Formula, System, Method, Quadrupole coupling eQVzz/h of ⁶⁷Zn [MHz], Net spin on the atom (in its Voronoi cell) [electrons]
B4 zinc oxide, "N(i) defect, charge 0, spin 1/2, about Cs symmetry, nucleus: Zn with 1 N at 1.94 Å and 3 O at 1.97 to 1.99 Å, 1.94 Å from the atom with the most spin", PBEsol on HSE06 geometries, -11.5, 0.018